{"formula": "KPZn", "case": "thin (11-20)-oriented layer, ≈8 Å thick, K → Na substitution at the outermost K sites", "xc": "DFT (LDA)", "ionization potential [eV]": 4.87}
{"formula": "MoSi2Ta2(100) slab", "sg": "P4/mbm", "case": "6.5 Å thick layer", "xc": "DFT-r2SCAN", "surface energy [J/m²]": 2.52}
{"formula": "LaNa5O16W4", "sg": "I4_1/a", "case": "mercury at the sodium position (6-fold site), 1 out of 10", "xc": "DFT-HSE06", "lattice constant a [Å]": 11.76, "lattice constant c [Å]": 11.61, "mean distance from the doped site to its 6 nearest neighbours [Å]": 2.632, "change in volume per atom [%]": 1.896}
{"formula": "Cu9Mg2Y", "sg": "R-3m", "case": "gold at the copper position (site 1 of 3), Au doping level: 11.1%", "xc": "DFT (LDA)", "density of states within about 0.4 eV of the Fermi level [states/eV per atom]": 0.433}
{"formula": "Ge2O8SiTi", "sg": "Pmmm", "xc": "AM05", "remark": "doubtful: it includes the strain energy of another functional's geometry", "formation energy [eV per atom]": -2.23}
{"formula": "S2Sn", "sg": "R-3m", "case": "iron at the tin position (site 1 of 2), 1 out of 12", "xc": "rVV10", "net spin moment of the cell [μB]": 2, "largest spin moment on one atom [μB]": 1.933}
{"formula": "Rh4NiZn", "sg": "C2/m", "xc": "DFT-HSE06", "density of states within about 0.2 eV of the Fermi level [states/eV per atom]": 0.823}
{"formula": "Ta3CN2", "sg": "P-6m2", "case": "S substituting for N (site 1 of 2), 1 in 16", "xc": "DFT-PBEsol", "density of states within about 0.4 eV of the Fermi level [states/eV per atom]": 0.343}